Calculated properties

With HSE06+D3, of the electrons alone, at long wavelengths, we obtain for zinc-blende GaP (space group F-43m) a birefringence of 0.000 and a refractive index of 2.964. Measurements on it find a refractive index of 3.37 (sphalerite).
Calculations on AlRe3O12 (space group R3) with r²SCANh, of the electrons alone, at long wavelengths yield a birefringence of 0.018 and a refractive index of 1.598.
With HSE06, of the electrons alone, at long wavelengths, we obtain for GeBO<sub>3</sub> (space group R-3, no. 148) a birefringence of 0.073 and a refractive index of 1.974.
Calculations on Bi2Ti2O7 (space group Ima2) with r²SCANh, of the electrons alone, at long wavelengths yield a birefringence of 0.042 and a refractive index of 2.429.
Calculations on Bi<sub>2</sub>VTe<sub>4</sub> (space group R-3m, no. 166) with PBEsol+U, on the structure from r²SCAN+rVV10, of the electrons alone, at long wavelengths yield a birefringence of 0.805 and a refractive index of 4.606.
Calculations on LaY2Ta3O12 (space group C2/c) with r²SCAN, of the electrons alone, at long wavelengths yield a birefringence of 0.109 and a refractive index of 2.073.
Calculations on Ba<sub>3</sub>Si<sub>6</sub>O<sub>6</sub>(CN<sub>2</sub>)<sub>3</sub>N<sub>4</sub> (space group P3, no. 143) with PBE0, of the electrons alone, at long wavelengths yield a birefringence of 0.220 and a refractive index of 1.715.
With r²SCANh, of the electrons alone, at long wavelengths, we obtain for K2CdSnTeSeS2 (space group Cm) a birefringence of 0.428 and a refractive index of 2.219.
Calculations on AgThNSe (space group P4/nmm, no. 129) with HSE06, of the electrons alone, at long wavelengths yield a birefringence of 0.038 and a refractive index of 2.858.
Calculations on LiZnAlS<sub>3</sub> (space group Cc, no. 9) with r²SCAN, of the electrons alone, at long wavelengths yield a birefringence of 0.037 and a refractive index of 2.110.
Calculations on RbInS<sub>2</sub> (space group C2/c, no. 15) with r²SCAN, of the electrons alone, at long wavelengths yield a birefringence of 0.079 and a refractive index of 2.007.
With r²SCAN, of the electrons alone, at long wavelengths, we obtain for BaLaScZrO<sub>6</sub> (space group Pc, no. 7) a birefringence of 0.021 and a refractive index of 2.135.